Computed values

Ga dangling bond back-bonded to three N atoms near the SiO2/GaN(1-100) interface, 0.7 Å into the GaN from interface 2, total charge 0, reaction: Ga• + H2 → Ga-H + H / r2SCAN meta-GGA (remark: one path at one site in one model; a doubtful saddle; no saddle lies above both ends; the end was held apart, and is no minimum; only H's modes are counted; not checked against measurements) / zero-point correction to the forward barrier (with hydrogen) -0.103 eV / zero-point correction to the forward barrier (with deuterium) -0.073 eV / zero-point correction to the reverse barrier (with hydrogen) 0.000 eV / zero-point correction to the reverse barrier (with deuterium) 0.000 eV / zero-point correction to the reaction energy (with hydrogen) -0.103 eV / zero-point correction to the reaction energy (with deuterium) -0.073 eV
a-Al2O3 with F coverage of 7.2 nm⁻², Al atom (bonded to 2 C, and to F of the surface) of intact adsorbed AlMe3, adsorption density 0.90 nm⁻² / r2SCAN on r2SCAN+rVV10 geometries (remark: one small patch, and a learned potential made the glass; the surface is metastable, as it has a lower form; partly dissociated, with a bond stretched by over 18%; at best metastable, as a reacted form is lower; a bond of the surface opens) / Bader charge of Al (ground state) 2.32 e / Bader charge of Al (with the core hole, counting its charge) 2.36 e / adsorbate's gain of Bader electrons with the core hole (which overstates the charge transfer) 0.13
adsorbate-free Mo (110) facet, surface Mo atom (bonded to 10 Mo, and to O and S of the adsorbate; 0.1 Å above the adsorbate-free surface's top heavy atom) beside reacted MeSO3H (split into CH3OS (on Mo), O (on Mo) and OH (on Mo)), adsorption density 0.89 nm⁻² / r2SCAN+rVV10 (remark: other products may be lower) / shortest bond length Mo-Mo 2.67 Å / longest bond length Mo-Mo 3.22 Å / bond length Mo-O (to the adsorbate) 2.13 Å / bond length Mo-S (to the adsorbate) 2.40 Å
amorphous oxide of In and Ga in the atomic ratio 1:1, In atom (bonded to 6 O; 3.28 Å from the defect) at interstitial H (charge -1; as H on metal; nearest metals Ga at 1.7 Å, In at 2.0 Å, Ga at 2.7 Å, In at 3.3 Å and In at 3.3 Å) / r2SCAN meta-GGA (remark: not checked against measurements; a learned potential made the glass; usually not the lowest form at this charge; without the cell's charged background, about 0.2 eV higher per unit of positive charge; with the core hole its sign may differ) / initial-state In 1s binding-energy shift (relative to its element's mean in the defect-free film) -0.27 eV / initial-state In 1s binding-energy shift (relative to the same atom without the defect) -0.13 eV